r2SCAN, of the electrons alone, at long wavelengths gives orthorhombic GeS an optical anisotropy Δn of 0.127 and an index of refraction (n) of 3.261. In experiments on it, the refractive index is 3.267 (at 589 nm). r2SCAN, of the electrons alone, at long wavelengths gives KPb2Br5 (I4/mcm) an optical anisotropy Δn of 0.246 and an index of refraction (n) of 2.151. As measured, KPb2Br5 (monoclinic, P21/c) has a refractive index of 2.189 (at 630 nm, least principal value).